Simulation summary

r²SCAN molecular dynamics predicts that the recoil ejection of Hf from the surface of initially bare amorphous HfO2, with O replaced by 2 Br at 2.5 per nm² (kick along the outward normal to the Hf atom, which has 3 Hf-O and 4 Hf-Br bonds to the surface and lies 1.62 Å below the highest atom, 1.19 nm² cell at 0 K, one trajectory after a recoil of 12.24 eV, the departing fragment being the kicked atoms with any ligands that hung on them, less any that have broken away) (remark: may be off, as the trajectory didn't conserve energy well; a learned potential made the glass) has a magnetic moment within the departing fragment's atomic spheres (at 15.48 fs) of 0.00 μB, a magnetic moment within the departing fragment's atomic spheres (at 32.93 fs) of 0.00 μB, a magnetic moment within the departing fragment's atomic spheres (at 53.93 fs) of 0.00 μB, a magnetic moment within the departing fragment's atomic spheres (at 86.93 fs) of 0.00 μB, a magnetic moment within the departing fragment's atomic spheres (at 143.93 fs) of 0.00 μB and a magnetic moment within the departing fragment's atomic spheres (at 275.92 fs) of 0.00 μB.